We ran rigid-ion Morse (force field) on GeO₈Si₂Sn in Immm, orthorhombic (+1% uniaxial strain parallel to [100]) and found that its strain energy Es is 1.015 meV per atom and its uniaxial stress (tension positive) is 3.388 GPa.

We ran SevenNet-0 (machine-learned potential) on B₄HfMg in Pmmm, orthorhombic and found that its cell volume per atom is 9.8 Å3/atom.